First-principles data

Compound & Symmetry & System & Functional & Remark & Result \\
\hline
MoS$_4$V & P$\bar{6}$m2, No. 187 & Bi dopant on a vanadium site (Bi$_{V}$), substituted fraction x = 1/4 & WC & - & D(E) averaged from about 0.4 eV below to about 0.4 eV above E$_F$ 0.354 states/eV per atom; net magnetic moment of the simulation cell (spin only) 0.006 Bohr magnetons; maximum site-projected spin moment 0.001 Bohr magnetons \\
Hf2ZrC2N & P3m1 & Sn substituting for Hf (next to 6 C), under +2.4% of biaxial strain in the (0001) plane, 5.56% Sn & DFT (PBE) & - & D(E) averaged from about 0.4 eV below to about 0.4 eV above E$_F$ 0.184 states/eV per atom \\
CoNi$_4$Si$_{10}$ & I4/mmm, No. 139 & As dopant on a Si site (AsSi) (site 3 of 3), 5% As-doped & DFT (PBE) & - & D(E) averaged from about 0.4 eV below to about 0.4 eV above E$_F$ 0.279 states/eV per atom \\
ordered Zr$_{0.5}$Ti$_{0.5}$N & P2/m, No. 10 & Hf dopant on a Zr site (HfZr) (site 3 of 3), 12.5% Hf-doped & DFT (PBEsol) & - & D(E) averaged from about 0.4 eV below to about 0.4 eV above E$_F$ 0.369 states/eV per atom \\
ScSn$_3$ & P6$_3$/mmc, No. 194 & Lu dopant on a Sc site (LuSc), 16.7% Lu-doped & WC & - & D(E) averaged from about 0.4 eV below to about 0.4 eV above E$_F$ 0.577 states/eV per atom \\
PtSSe & P21/m & neutral S vacancy, 24-atom cell & GFN1-xTB (tight binding) & doubtful: it relaxed to a cell whose proportions differ from the given one's by over 8% & D(E) averaged from about 0.4 eV below to about 0.4 eV above E$_F$ 0.349 states/eV per atom \\
B$_6$MnTi$_2$ & R$\bar{3}$m, No. 166 & - & r2SCAN+rVV10 & - & D(E) averaged from about 0.4 eV below to about 0.4 eV above E$_F$ 0.319 states/eV per atom; spin polarisation in the vicinity of the Fermi level 57.86 %; maximum site-projected spin moment 2.917 Bohr magnetons \\
HfNbC2 & Pmmm & Zr substituting for Hf, under +0.8% of biaxial strain in the (100) plane ({110} on the underlying cubic axes), 1 in 8 & DFT (PBE) & - & D(E) averaged from about 0.4 eV below to about 0.4 eV above E$_F$ 0.288 states/eV per atom \\
ordered Hf$_{0.8}$Zr$_{0.2}$Se$_{1.8}$Te$_{0.2}$ & P3m1, No. 156 & neutral Cu interstitial (Cu$_{i}$), simulation box of 45 atoms & DFT (PBEsol) & - & D(E) averaged from about 0.4 eV below to about 0.4 eV above E$_F$ 0.169 states/eV per atom \\
Ni4Al3Sn & Im-3m & neutral Al-on-Ni antisite, 32-atom cell & DFT (r2SCAN) & - & D(E) averaged from about 0.4 eV below to about 0.4 eV above E$_F$ 0.287 states/eV per atom \\
C$_3$TaTiV & I4mm, No. 107 & - & DFT-LDA & - & D(E) averaged from about 0.4 eV below to about 0.4 eV above E$_F$ 0.437 states/eV per atom \\
Se$_8$Sn$_3$Ti & C2/m, No. 12 & Sb dopant on a Se site (SbSe) (site 3 of 4), 12.5% Sb-doped & PBE+D3(BJ) & - & D(E) averaged from about 0.4 eV below to about 0.4 eV above E$_F$ 0.306 states/eV per atom \\